{"formula": "Be2B3C2N7", "sg": "P1", "xc": "rev-vdW-DF2", "calculated VBM–CBM gap [eV]": 2.22}
{"formula": "FeAlO4H2", "sg": "Pmn2_1", "case": "temperature: 300", "xc": "Boltzmann equation in r²SCAN+rVV10", "r2SCAN+vdW average phonon linewidth-to-frequency ratio at room temperature [%]": 1.6, "r2SCAN BTE coherent share of κ_lat at room temperature [%]": 2.25}
{"formula": "RuCoSi2", "sg": "P2_1", "xc": "r2SCAN meta-GGA", "shear elastic modulus [GPa]": 121, "elastic modulus (E) [GPa]": 306}
{"formula": "Ir4Ru4La3B6", "sg": "Fmmm", "xc": "Meep, on r²SCAN", "wire grid polarizer contrast ratio at 365 nm [dB]": 33.6, "wire grid polarizer transmission (365 nm) [%]": 64}
{"formula": "ZnCdGe2As4", "sg": "I-4", "xc": "r2SCAN meta-GGA", "magnetic moment per atom [μB/atom]": 0.00}
{"formula": "ordered Cd0.375Zn0.625Br2", "sg": "P2_1/m", "xc": "r²SCAN+rVV10", "density ρ [g/cm³]": 4.54, "energy relative to competing phases [meV per atom]": 19, "cohesive energy [eV atom⁻¹]": 2.51}
{"formula": "Nb3TiO8", "sg": "P-4m2", "xc": "r2SCAN meta-GGA", "smallest principal value of ħω_p [eV]": 0.44, "second-largest principal plasma energy ħω_p as a fraction of the largest": 1, "fraction of incident solar radiation absorbed by a flat surface [%]": 66, "visible light transmittance of a film 10 nm thick [%]": 95, "localised surface plasmon Q factor (−ε1/ε2) for 633 nm light": 0.41, "reflectance at 633 nm [%]": 37}
{"formula": "ordered Zr0.2Ti0.8C", "sg": "R-3m", "xc": "r2SCAN meta-GGA", "ρ(300 K) for 8 nm × 8 nm wire (r2SCAN, SOC-corrected where applicable) [μΩ·cm]": 47.5, "Drude relaxation time at room temperature (r2SCAN, with any spin-orbit correction) [fs]": 26.2, "Ziman resistivity ρe-ph at T = 77 K (r²SCAN plus SOC correction, if any) [μΩ·cm]": 0.67, "unscreened free-carrier plasma energy (r2SCAN meta-GGA, any SOC correction included) [eV]": 3.27, "phonon-limited TCR at room temperature [% per K]": 0.538, "resistivity anisotropy ρ_max/ρ_min (r2SCAN, with any spin-orbit correction)": 1.33}